With r2SCAN, we obtain for a neutral Cd-on-Zn antisite (site 1 of 2) in MgCd3Zn2O6 [P3m1] (36-atom cell, from the pure elements) an energy of formation of 0.74 eV.